DFT results

Within PET-OMat-S (machine-learned potential), Sb replacing S (site 2 of 3) in Mo3VS6Se2 (space group P-6m2) (1 of 18 replaced) (remark: doubtful: it includes the strain energy of another functional's geometry) is found to have an energy of substitution of 1.8 eV.
Ba2ThAg2Se5(010) surface (space group C2/m) (6.5 Å thick layer) was studied in r²SCAN, where its conduction band minimum below the vacuum level equals 3.1 eV.
Within PBEsol, Zr2Pd3NiAl2 (space group P3m1) is found to have a cell volume per atom of 16 Å^3/atom.
Within PET-OMAD-S (machine-learned potential), a neutral In self-interstitial in Ca2CoIn8 (space group P4/mmm) (33-atom supercell, referenced to the pure elements) is found to have a formation enthalpy of 1.5 eV.
Within WC, Mg8Ga(001) surface (space group I4/mmm) (6.6 Å thick layer) is found to have a calculated bandgap of 0.0 eV.
Within HSE06, cubic Cs2NaAlF6(110) surface (9.1 Å thick layer) is found to have an average nearest-neighbor distance of 2.090 angstrom, a geometric slab thickness excluding atomic radii of 8.483 angstrom and a shortest interatomic distance d_min of 1.762 angstrom.
Sc3Pd2Ni (space group P4/mmm) was studied in r2SCAN+rVV10, where its D(E) averaged from about 0.4 eV below to about 0.4 eV above EF equals 0.634 states/eV per atom.
Within r²SCAN, Rh2NiGe(110) surface (space group Fm-3m) (8.3 Å thick layer) is found to have a γ_surf of 1.6 J m⁻².
A two-dimensional structure of DySBr (space group Pmmn) (1L) was studied in rVV10, where its ionization potential (IP) equals 6.5 eV.
Neutral Zn on the Cd site in CdZnSe2 (space group I-42d) (32-atom supercell, referenced to the pure elements) was studied in r²SCAN, where its formation enthalpy equals 0.0 eV.
Within PBEsol, RuCu8Al3 (space group P3m1) is found to have a D(E) averaged from about 0.4 eV below to about 0.4 eV above EF of 0.370 states/eV per atom, an elastic constant C11 of 273.6 GPa, an elastic constant C12 of 119.8 GPa, an elastic constant C13 of 90.30 GPa, an elastic constant C33 of 310.4 GPa and an elastic constant C44 of 31.84 GPa.
Within HISS, Cs2Na3LiAs2 (space group Pm) is found to have a calculated largest energy gap near the Fermi level of 1.120 eV and a calculated gap between the highest occupied and lowest unoccupied levels of 1.120 eV.
Within PET-OMAD-S+D3(BJ) (machine-learned potential), Zn5S2SeTe2 (space group R3m) is found to have an elastic constant C44 of 22.81 GPa, a Poisson's ratio from the Hill-averaged bulk and shear moduli of 0.319, a polycrystalline longitudinal elastic wave velocity vl of 4.314 km s⁻¹, a transverse sound velocity vt of the polycrystalline aggregate of 2.226 km s⁻¹ and an elastic-constant Debye temperature TD of 262.9 K.
NaAg2AsO4(100) surface (space group I-42m) (9.9 Å thick layer) was studied in HISS, where its ionization potential (IP) equals 7.2 eV.
FeW7B4 (space group Imma) (intermediate defect pair) was studied in r²SCAN, where its D(E) averaged from about 0.4 eV below to about 0.4 eV above EF equals 0.462 states/eV per atom, its spin polarisation near the Fermi level equals -9.60 %, its total magnetization of the cell equals 4.599 Bohr magnetons and its maximum spin magnetic moment on a single atom equals 2.470 Bohr magnetons.
Ni2CuAl5(11-20) surface (space group R3m) (5.6 Å thick layer) was studied in OFR2 (remark: doubtful), where its D(E) averaged from about 0.2 eV below to about 0.2 eV above EF equals 0.526 states/eV per atom.